GeSi5N8 (I-4, #82) by RPA@r2SCAN (remark: doubtful: it includes the strain energy of another functional's geometry) => formation energy -0.9 eV/atom